crystal & space group & method & result \\
\hline
intermetallic LaRuAl$_3$ & P6$_3$/mmc, no. 194 & DFT (r2SCAN) & electrons per atom (filled shells, Al 3p) 1.9; band centre from the Fermi level (filled shells, Al 3p) -2.81 eV \\
holmium rhenium silicide Ho$_2$Re$_3$Si$_5$ & P4/mnc, no. 128 & DFT (r2SCAN) & electrons per atom (filled shells, Ho 5d) 2.3; band centre from the Fermi level (filled shells, Ho 5d) -3.11 eV; electrons per atom (filled shells, Re 5d) 6.3; band centre from the Fermi level (filled shells, Re 5d) -2.87 eV; electrons per atom (filled shells, Si 3p) 2.7; band centre from the Fermi level (filled shells, Si 3p) -4.16 eV \\
intermetallic La$_{12}$Zn$_5$In & Immm, no. 71 & DFT (r2SCAN) & electrons per atom (filled shells, In 5s) 1.2; band centre from the Fermi level (filled shells, In 5s) -5.18 eV; electrons per atom (filled shells, In 5p) 2.3; band centre from the Fermi level (filled shells, In 5p) -1.15 eV \\
lanthanum cobalt germanide La$_{12}$Co$_5$Ge & Immm, no. 71 & DFT (r2SCAN) & electrons per atom (filled shells, La 5d) 2.3; band centre from the Fermi level (filled shells, La 5d) -1.58 eV; electrons per atom (filled shells, La 4f) 0.2; band centre from the Fermi level (filled shells, La 4f) -1.29 eV; electrons per atom (filled shells, Co 3d) 7.9; band centre from the Fermi level (filled shells, Co 3d) -1.73 eV \\
intermetallic MgZr$_2$Ir$_2$ & P4/mbm, no. 127 & DFT (r2SCAN) & electrons per atom (filled shells, Zr 4d) 3.1; band centre from the Fermi level (filled shells, Zr 4d) -2.73 eV; electrons per atom (filled shells, Ir 5d) 8.1; band centre from the Fermi level (filled shells, Ir 5d) -3.00 eV \\
intermetallic Ba$_2$Ag$_5$Au$_3$ & Ibam, no. 72 & DFT (r2SCAN) & electrons per atom (filled shells, Ba 5p) 6.0; band centre from the Fermi level (filled shells, Ba 5p) -13.93 eV; electrons per atom (filled shells, Ag 4d) 9.9; band centre from the Fermi level (filled shells, Ag 4d) -4.70 eV; electrons per atom (filled shells, Au 5d) 9.8; band centre from the Fermi level (filled shells, Au 5d) -4.33 eV \\
Ba1 Na1 O7 Sc1 Si2 & P2$_1$/m, no. 11 & DFT (r2SCAN) & electrons per atom (filled shells, Ba 5p) 5.9; band centre from the valence band top (filled shells, Ba 5p) -10.25 eV; electrons per atom (filled shells, Sc 3d) 1.2; band centre from the valence band top (filled shells, Sc 3d) -2.75 eV; electrons per atom (filled shells, Si 3p) 0.9; band centre from the valence band top (filled shells, Si 3p) -3.80 eV \\
Hf3Zr3CoAl2 & P-62m & DFT (r2SCAN) & electrons per atom (filled shells, Al 3p) 2.4; band centre from the Fermi level (filled shells, Al 3p) -1.98 eV \\
intermetallic Sc$_4$Pt$_2$AuZn & R-3m, no. 166 & DFT (r2SCAN) & electrons per atom (filled shells, Zn 3d) 9.9; band centre from the Fermi level (filled shells, Zn 3d) -7.44 eV \\
C17H19ClO & P-1 & r²SCAN+rVV10 & electrons per atom (filled shells, C 2p) 2.9; band centre from the valence band top (filled shells, C 2p) -4.25 eV; electrons per atom (filled shells, H 1s) 0.7; band centre from the valence band top (filled shells, H 1s) -5.13 eV; electrons per atom (filled shells, O 2p) 4.8; band centre from the valence band top (filled shells, O 2p) -3.63 eV \\
intermetallic YZr$_2$Ru$_3$ & P4/mmm, no. 123 & DFT (r2SCAN) & electrons per atom (filled shells, Y 4d) 2.1; band centre from the Fermi level (filled shells, Y 4d) -2.08 eV; electrons per atom (filled shells, Zr 4d) 2.9; band centre from the Fermi level (filled shells, Zr 4d) -2.56 eV; electrons per atom (filled shells, Ru 4d) 7.4; band centre from the Fermi level (filled shells, Ru 4d) -2.16 eV \\
gadolinium technetium phosphide GdTc$_2$P$_2$ & I4/mmm, no. 139 & DFT (r2SCAN) & electrons per atom (filled shells, P 3p) 3.4; band centre from the Fermi level (filled shells, P 3p) -4.89 eV \\
Cs2 F10 H4 Pd1 & P2$_1$/c, no. 14 & DFT (r2SCAN) & electrons per atom (filled shells, Cs 5p) 6.0; band centre from the valence band top (filled shells, Cs 5p) -4.35 eV; electrons per atom (filled shells, Pd 4d) 7.5; band centre from the valence band top (filled shells, Pd 4d) -3.12 eV; electrons per atom (filled shells, H 1s) 0.3; band centre from the valence band top (filled shells, H 1s) -5.98 eV \\
Mg3Ir2PtIn3 & P-62m & DFT (r2SCAN) & electrons per atom (filled shells, In 5p) 2.5; band centre from the Fermi level (filled shells, In 5p) -3.58 eV \\
intermetallic MnRh$_4$Ga$_3$ & Pmmm, no. 47 & DFT (r2SCAN) & electrons per atom (filled shells, Ga 4p) 2.1; band centre from the Fermi level (filled shells, Ga 4p) -4.45 eV \\
intermetallic IrZnGa$_4$ & I4/mcm, no. 140 & DFT (r2SCAN) & electrons per atom (filled shells, Ir 5d) 8.1; band centre from the Fermi level (filled shells, Ir 5d) -3.14 eV; electrons per atom (filled shells, Zn 3d) 9.9; band centre from the Fermi level (filled shells, Zn 3d) -7.60 eV; electrons per atom (filled shells, Ga 4s) 1.2; band centre from the Fermi level (filled shells, Ga 4s) -6.17 eV \\